clean Si(001)-2×1, reaction H2O(g) → OH* + H* (dissociative adsorption) at the two atoms of one dimer (bare Si and bare Si), 2.36 nm² cell / r2SCAN+rVV10 / difference in zero-point energy between the transition state and the adsorbed state: -0.16 eV / zero-point correction to E_TS, with the separated reactants as the zero of energy: -0.05 eV / zero-point energy correction to the adsorption energy before reaction: 0.11 eV / ΔZPE of reaction (separated reactants → product): 0.02 eV